DFT results

Within r2SCAN ΔSCF on r2SCAN+rVV10 geometries, a surface Hf atom (bonded to 4 F and 4 O; 2.3 Å below the adsorbate-free surface's top heavy atom) beside intact adsorbed HF on fluorinated monoclinic HfO₂(1̄11) with a surface F density of 18.3 × 10¹⁴ cm⁻² (coverage 0.76 per nm²) (remark: its lab check passed, but had no case like this; the surface is metastable, as it has a lower form; its calibration, in a metal, may not carry over; a bond of the surface opens; less sure for a transition metal in a compound) is found to have a Hf 4f7/2 core-level binding energy (CLBE, from the surface's pre-adsorption vacuum level, aligned to one measured peak) of 25.05 eV.